Simulation summary

## InGaZnO₄ in the amorphous state, O atom (neighbours Ga at 1.83 Å (which has 4 O), Zn at 2.07 Å (5 O), In at 2.25 Å (6 O)), defect-free, quenched sample 5, 1 eV broadening, energy scale calibrated to ZnO's measured peak
r²SCAN with half a core hole results
remark: not checked against measurements; a learned potential made the glass
peak cross-section of the O K-edge absorption (1st of 3 peaks): 1.24 Mb
peak cross-section of the O K-edge absorption (2nd of 3 peaks): 0.85 Mb
peak cross-section of the O K-edge absorption (3rd of 3 peaks): 0.38 Mb

## amorphous oxide with a metal composition of In:Ga:Zn = 1:1:4, mean spectrum of 8 random O atoms, defect-free, quenched sample 3, 1 eV broadening, energy scale calibrated to ZnO's measured peak
LAK with a full core hole on r²SCAN geometries results
remark: not checked against measurements; a learned potential made the glass
peak cross-section of the O K-edge absorption (the only peak): 0.99 Mb